Simulation summary

intermetallic CoRu3Sn8 (P422, #89) by optB86b-vdW -> calculated band gap E_g 0.00 eV
CGe2Sn3 (I-4m2, #119) by MACE-MPA-0 (machine-learned potential) -> formation energy 0.36 eV atom⁻¹